Q: What does DFT (r2SCAN) give for Hf0.25Zr0.75O2 with the monoclinic P21/c structure and 6.25% cationic substitution by Ce (stress-free, one quasi-random Zr23Hf7Ce2O64 cell) (remark: not checked against measurements)?
A: The theoretical band gap (counting any defect levels) is 2.4 eV.

Task: estimate the hybrid DFT (HSE06) result for F on O's site in amorphous In-Ga oxide (In:Ga = 2:1) (at an O site originally bonded to Ga at 1.83 Å, In at 2.03 Å, In at 2.11 Å) (remark: a learned potential made the glass; not checked against measurements; one site in one model).
Answer: ΔE_rxn of O vacancy filling (½F2 reference, charge 0 → +1, EF = EC, negative when favored) -4.46 eV and ΔE_rxn of O vacancy filling (½F2 reference, charge +2 → +1, EF = EC, negative when favored) -4.08 eV

Q: What does DFT-PBEsol give for La-substituted polar orthorhombic Hf0.5Zr0.5O2 with La on 6.25% of cation sites and 1.56% of the O sites vacant to compensate it (clamped to the polar phase's (111) plane at 0% biaxial strain, in its own lowest orientation, one quasi-random Hf15Zr15La2O63 cell) (remark: not checked against measurements)?
A: The ΔE vs. polar Pca21 film is 0.0 meV per formula unit.

Q: What does r2SCAN+rVV10//rev-vdW-DF2 give for NHNH adsorbed on Rh(111) with an F precoverage of 11.9 nm⁻² (1.01 nm² cell) (remark: the same calculation in rev-vdW-DF2 missed its lab check on clean surfaces; the slab's lower magnetic state isn't used)?
A: The adsorption energy E_ads (negative = bound) is -2.62 eV and the change in adsorption energy relative to the clean surface (positive = weaker binding) is -0.36 eV.

Task: estimate the RPBE//rev-vdW-DF2 result for the reaction Ni(iPr-dad)2* + O* → Ni(CH3CH(CH3)NCHCHNC(CH3)CH3)(iPr-dad)* + OH* on Ni(111) (iPr-dad: 1,4-diisopropyl-1,4-diazabutadiene) (remark: this method puts whole depositions too far uphill).
Answer: reaction energy at infinite separation of the adsorbed species -0.62 eV

Q: What does HISS give for Cl on O's site in amorphous In2O3 (at an O site originally bonded to In at 2.05 Å, In at 2.11 Å, In at 2.20 Å, In at 2.23 Å) (remark: a learned potential made the glass; not checked against measurements; one site in one model; the ion has left its site, so it's more like an interstitial near a neutral vacancy)?
A: The (+1/−1) CTL below the CBM is -0.74 eV.

Q: What does harmonic transition-state theory on r2SCAN+rVV10//rev-vdW-DF2 give for the reaction AlH(N(CH3)2)2* → Al(N(CH3)2)2* + H* on Al-terminated Al3Ti(110) (remark: the same calculation in rev-vdW-DF2 missed its lab check on barriers)?
A: The decadic logarithm of the forward rate coefficient in s⁻¹ at 200 °C is 8.6, the decadic logarithm of the forward rate coefficient in s⁻¹ at 300 °C is 9.5, the decadic logarithm of the forward rate coefficient in s⁻¹ at 400 °C is 10.1, the log₁₀(k_−1/s⁻¹), reverse step, per site with θ = 1 for each reacting adsorbate, T = 300 °C is 10.1 and the log10 of the fraction of gas-phase collisions with the surface that lead to reaction at 300 °C is 0.0.

Q: What does DFT (r2SCAN) give for Bi at the Hf position (BiHf) in hafnia (HfO2) (P4_2/nmc)?
A: The Bader charge on Bi for defect charge state q = +1 is 2.62 e and the Bader charge on Bi for defect charge state q = -1 is 2.05 e.

Q: What does ωB97M-V//ωB97X-D3(BJ) give for e + InCl2(OSiH3) → Cl + InCl(OSiH3)+ + 2e (dissociative ionization, gas phase) (remark: not checked against measurements)?
A: The reaction threshold energy from thermochemistry at 0 K is 11.60 eV.

Task: estimate the transition-state theory on rev-vdW-DF2//r2SCAN+rVV10 result for (cyclopentadienyl)tris(dimethylamido)hafnium adsorbed on a full inhibitor layer of 1-hexyne (bound by BuCCH → C6H9* + ½ H2; 6.1 per nm²), less one molecule per cell, on clean (111) facet of Cu (1.48 nm² cell, gas at 10 Pa) (remark: not checked against measurements; with estimated vibrations).
Answer: log10 θeq of the intact molecule at 250 °C, neglecting reactions -10.3

Task: estimate the transition-state theory on r2SCAN+rVV10 result for the reaction [C6H13S]* + HfCp(NMe2)3 → NMe2* + [C6H13S]Hf(C5H5)(NMe2)2 (HfCp(NMe2)3 = (cyclopentadienyl)tris(dimethylamido)hafnium) at a full inhibitor layer of hexanethiol (bound by HexSH → C6H13S* + ½ H2; 5.7 per nm²) on clean (0001) facet of Ru (1.57 nm² cell, gas at 10 Pa) (remark: not checked against measurements; from a constrained structure, not a true saddle; with estimated vibrations).
Answer: log10 of the attempt frequency for reaction from the adsorbed state in s⁻¹ at 250 °C 8.4 and log10 of the rate constant from the adsorbed state in s⁻¹ at 250 °C -78.4

Task: estimate the RPBE on rescaled r2SCAN geometries result for a substrate-free layer, 3.05 nm thick, parallel to the (110) plane of niobium metal (Nb) (Im-3m) (13 atomic layers, 300 K, current along [001]) (remark: not checked against measurements).
Answer: ballistic conductance per unit width for a Fermi level shift of -0.2 eV 72.9 G₀/nm, ballistic conductance per unit width for a Fermi level shift of -0.1 eV 72.2 G₀/nm, ballistic conductance per unit width for a Fermi level shift of +0.1 eV 62.6 G₀/nm and ballistic conductance per unit width for a Fermi level shift of +0.2 eV 57.5 G₀/nm

Q: What does DFT-PBEsol give for a free-standing 2.26 nm thick (111) film of Pt (Fm-3m) (10 atomic layers, 300 K, current along [10-1], by projection on atomic spheres)?
A: The relative contribution of atomic layer 1 from the top to the ballistic conductance is 9.5 %, the relative contribution of atomic layer 2 from the top to the ballistic conductance is 10.8 %, the relative contribution of atomic layer 3 from the top to the ballistic conductance is 10.1 %, the relative contribution of atomic layer 4 from the top to the ballistic conductance is 9.9 % and the relative contribution of atomic layer 5 from the top to the ballistic conductance is 9.7 %.

Q: What does RPBE//r2SCAN+rVV10 give for the removal of one surface atom as Mo(g) on initially bare Mo(110), after adsorbing 14.3 F per nm² (0.84 nm² cell) (remark: not checked against measurements; an upper bound)?
A: The E_rem, lowest value among the sites found, any ligands sourced from the surface is 6.01 eV.

Task: estimate the r2SCAN+rVV10 result for tetragonal (P42/nmc) ZrO2 with Er on 6.25% of the cation sites and compensating vacancies on 1.56% of the O sites (stress-free, one quasi-random Zr30Er2O63 cell) (remark: not checked against measurements).
Answer: bulk modulus K (VRH) 194 GPa and Hill-averaged shear modulus 78 GPa

Q: What does HSE06 (relaxed in HSE06) + transition-state theory with r2SCAN prefactors give for interstitial H in amorphous In-Ga-Zn oxide (In:Ga:Zn = 4:2:3) (168-atom sample no. 5) (remark: a learned potential made the glass; the activation energy is too high, to judge by measurements; the highest saddle's energy is only estimated)?
A: The Ea from an Arrhenius fit of the defect diffusivity over 100–400 °C, charge state +1 is 1.49 eV and the log10 D0 (cm²/s), q = +1, 100–400 °C is -0.1.

Task: estimate the r2SCAN-D4/SMD//B3LYP-D4 with no outer waters result for the aqueous half-reaction [VO2Cl(OH)]⁻ + H2O + H⁺ + e⁻ ⇌ [VOCl(OH)2(H2O)]⁻ (remark: the same calculation in ωB97M-V/SMD missed its lab check; the method's mean absolute error on like measurements is 0.26 V).
Answer: standard electrode potential relative to the standard hydrogen electrode (SHE) -0.09 V

Q: What does PBE0-D3(BJ) give for the gas-phase reaction GaH2(OtBu) → GaH2(OH) + Me2C=CH2 (remark: not checked against measurements)?
A: The ΔrH(298 K) is 61.6 kJ/mol and the entropy of reaction at 298 K and 1 bar is 173 J/(mol K).

Task: estimate the r2SCAN+rVV10//rev-vdW-DF2 result for adsorbed CH3NCH on Al-terminated θ-CuAl2(001) (remark: the same calculation in rev-vdW-DF2 missed its lab check).
Answer: energy of formation from CH4(g), NH3(g) and H2(g) 1.82 eV

Q: What does ωB97X-D3(BJ) give for the reactant complex of the gas-phase reaction CoCp(CO) + Si(OH)(OSiH3)3 → CoH(OSi(OSiH3)3)Cp(CO) (triplet; second reactant: a molecular model of a lone silanol; surface modeled: silica)?
A: The entropy minus the summed entropies of the isolated reactants, all at 1 bar and 298 K is -203.6 J/(mol K), the internuclear distance R(Co–Si) of the additional bond between the two reactant fragments is 2.95 Å, the Co-Si Mayer bond order (extra bond between the reactants) is 0.17, the internuclear distance R(Co–H) of the additional bond between the two reactant fragments is 1.90 Å, the Co-H Mayer bond order (extra bond between the reactants) is 0.17 and the net Hirshfeld charge on the first reactant moiety is -0.13 e.

Task: estimate the PBE0-D3(BJ) result for gaseous [GaH2(SMe)]2.
Answer: electric dipole moment 0.04 D, energy of the highest occupied molecular orbital -7.39 eV, theoretical energy difference between the LUMO and the HOMO 6.84 eV, zero point energy 283.6 kJ/mol, molar entropy under standard conditions of pressure, 298 K 449 J/(mol K) and wavenumber of the strongest IR-active mode in the harmonic approximation 1996 cm-1

Task: estimate the r2SCAN+rVV10 result for Ba-substituted polar orthorhombic HfO2 with Ba on 3.12% of cation sites and 1.56% of the O sites vacant to compensate it ((111) film at -2% biaxial strain, one quasi-random Hf31BaO63 cell, uniform polarization reversal with oxygen crossing the cation planes, through Pbcm).
Answer: volume per cation site at the transition state 32.25 Å³ and theoretical band gap (at the transition state) 4.2 eV

Task: estimate the DFT (r2SCAN) result for heavily doped InAs (F-43m) with 3.12% substitution of In by Ge ([Ge] = 5.6×10²⁰ cm⁻³) (periodic array of neutral dopants, at the undoped r2SCAN+rVV10 lattice, no spin-orbit coupling) (remark: not checked against measurements; the sampled k-points may miss some valleys).
Answer: Fermi energy measured from the bottom of the conduction band in the dopant-free host with as many added electrons and a uniform neutralizing background 1.312 eV

Q: What does r2SCAN+rVV10 give for a C atom (in C2H6GaO; bonded to 2 H, C and Ga) of the adsorbed product of the step O-GaEt2* + H2O → O-GaEt(OH)* + C2H6 (earlier: GaEt3 binds at O-H and loses Et as C2H6) on (101) surface of α-cristobalite SiO2 with a single-silanol density of 4.9 nm⁻² (coverage 0.61 per nm²) (remark: the product may have lower forms)?
A: The carbon–hydrogen bond length is 1.09 Å, the length of the C–C bond is 1.53 Å, the carbon–gallium bond length is 1.95 Å and the Δz above the uppermost heavy atom of the adsorbate-free surface is 2.2 Å.

Q: What does RPBE//rev-vdW-DF2 give for the reaction COOH* → CO2* + H* on Al/Sc-terminated Al3Sc(111)?
A: The barrier height from the adsorbed reactant to the transition state is 0.62 eV.

Q: What does rev-vdW-DF2//r2SCAN+rVV10 give for the etch step (*N)2(*NH)Si(NH2) + HF(g) + HF(g) → (*N)(*NH)SiF(NH2) + *NH + HF(g) (HF breaking the Si-N back bond (to *N), with a second HF as the proton's relay) on a-Si3N4 (NH2 areal density = 4.3 nm⁻², NH areal density = 4.3 nm⁻²) (at the Si that starts bonded to N at 1.71, N at 1.71, N at 1.81 and N at 1.85 Å, whose 1.81 Å bond breaks, 1.16 nm² cell) (remark: not checked against measurements; a better way to the gas may need less; its edge-sharing tetrahedra may be unusually reactive; one patch of a glass that a learned potential made; one site of one small amorphous model; the surface is metastable, as it has a lower form)?
A: The desorption energy of the gas-phase product is 0.54 eV.

Task: estimate the ωB97M(2)//PBE0-D3(BJ) result for the gas-phase reaction Ge(OtBu)4 + H2O → Ge(OH)(OtBu)3 + tBuOH (remark: not checked against measurements; the barrier from the reactants' complex may be much higher).
Answer: ΔH‡ (298 K), one step, relative to separated reactants 86.7 kJ/mol

Task: estimate the rev-vdW-DF2 result for the transition state for diffusion of F into the Si-terminated CoSi2(111) surface (2.0 F atoms/nm², between its most stable site on the surface and that up to 2.58 Å deep) (remark: the saddle leads to a state with a displaced host atom).
Answer: z(F) − z(top atoms of clean surface) -1.08 Å, minimum F–Si interatomic distance 1.89 Å, minimum F–Co interatomic distance 2.03 Å and QTAIM charge of F -0.83 e

Task: estimate the hybrid DFT (HSE06) result for an added F atom (bonded to 2 Al at 1.69 to 2.01 Å with an angle of 142°; 1.4 Å into the amorphous Al2O3 from the interface at the N face (000-1) of Al0.25Ga0.75N) at an O vacancy with added 2 F (charge 0; 1.2 Å into the amorphous Al2O3 from the interface at the N face (000-1) of Al0.25Ga0.75N) in a stack of Al2O3/Al0.25Ga0.75N(0001) (remark: one small model of the interface; the glass has partly ordered).
Answer: q_IAO(F) in the ground state -0.50 e

Q: What does r2SCAN+rVV10 give for a 180°-twisted HfSe2 bilayer with AbC AcB stacking (at +2% biaxial strain, sites lettered from the bottom, anions in capitals) (remark: not checked against measurements)?
A: The perpendicular distance between facing atomic planes of neighbouring layers is 3.198 Å, the potential step (top vacuum minus bottom vacuum) is 46.5 mV, the interlayer shear mode (SM) frequency for rigid layers is 11.7 cm-1, the LB mode frequency (rigid-layer approximation) is 26.1 cm-1, the electrostatic potential offset Δφ of the upper layer relative to the lower (averaged over atomic positions) is 38.3 mV and the 2D electron density lost by the bottom layer to the top layer is -1.06 ×10¹² cm⁻².

Task: estimate the scalar-relativistic MP2 result for a two-atom system of uncharged V and Ga in free space (lowest electronic state found, relative to the separate atoms) (remark: not checked against measurements).
Answer: two-body interaction energy at 1.2 Å separation 38.03 eV, two-body interaction energy at 1.3 Å separation 24.55 eV, two-body interaction energy at 1.4 Å separation 16.01 eV, two-body interaction energy at 1.8 Å separation 2.266 eV, two-body interaction energy at 2 Å separation 0.263 eV and two-body interaction energy at 2.2 Å separation -0.522 eV

Q: What does DFT (r2SCAN) give for an O atom (neighbours Zn at 1.90 Å (which has 4 O), Ga at 1.98 Å (5 O), In at 2.16 Å (5 O), In at 2.26 Å (5 O); 2.76 Å from the defect) at an O vacancy holding one H (charge -1; as H on metal; the missing O was bonded to 2 In and 1 Ga; nearest metals Ga at 1.6 Å, In at 1.9 Å, In at 2.3 Å, In at 3.2 Å and Zn at 3.3 Å) in a-In–Ga–Zn–O with cation ratio In:Ga:Zn = 1:2:1 (remark: such values missed their lab check; a learned potential made the glass; metals trap two of the electrons, and in HSE06 such forms are almost never as stable as charge +1)?
A: The NQCC C_Q for ¹⁷O is -2.06 MHz and the asymmetry parameter of the nuclear quadrupole interaction is 0.47.